Calculated properties

compound & symmetry & system & functional & remark & indium-115 isotropic HFC constant [MHz] & anisotropic ¹¹⁵In hyperfine interaction constant b (A∥ = a + 2b) [MHz] \\
\hline
bixbyite indium oxide & Ia-3, #206 & defect pair of an O interstitial and an O interstitial (O_i–O_i), charge +1, spin 1/2, about C1 symmetry, nucleus: In with 6 O at 2.09 to 2.23 Å, 2.2 Å from the atom with the most spin & PBEsol on HSE06 geometries & the isotropic part lacks core polarization & -35.8 & -0.96 \\